Calculations on Sc2InYN4 (space group Cmmm) with SevenNet-0 (machine-learned potential) yield an average volume per atom of 12.7 Å³/atom.
With r2SCAN, we obtain for SnSiO4 (space group P21/c) (-2.4% biaxial strain in the (001) plane) an average volume per atom of 9.5 Å³/atom.
Calculations on Mg2BiBr (space group R-3m) with MACE-MPA-0 (machine-learned potential) yield an average volume per atom of 27.9 Å³/atom.
With SevenNet-0 (machine-learned potential), we obtain for HgTiO3 (mercury titanate) (space group R-3c) an average volume per atom of 11.8 Å³/atom.
Calculations on Ga2AlN3 (space group I-4m2) with PBE yield an average volume per atom of 11.4 Å³/atom.
With rev-vdW-DF2, we obtain for GeAs2S2Te2 (space group R3m) an average volume per atom of 23.8 Å³/atom.
Calculations on BaCoFeAs2 (space group I-4m2) with MACE-MPA-0 (machine-learned potential) yield an average volume per atom of 19.8 Å³/atom.
With PBE, we obtain for ordered CoNiSi0.75Ge0.25 (space group Pm) (uniaxial [010] strain of -2%) an average volume per atom of 11.0 Å³/atom.
With r2SCAN+D3(BJ), we obtain for WMoP2I2 (space group Pmc21) an average volume per atom of 22.5 Å³/atom.
With MEAM (force field), we obtain for Mn2FeCo (space group P4/mmm) an average volume per atom of 11.7 Å³/atom.
Calculations on GeBi2Se2Te2 (space group I-4m2) with r2SCAN yield an average volume per atom of 30.1 Å³/atom.
With MACE-MPA-0 (machine-learned potential), we obtain for Co4Hf4Si7 (space group I4/mmm) (uniaxial [001] strain of -1%) an average volume per atom of 13.7 Å³/atom.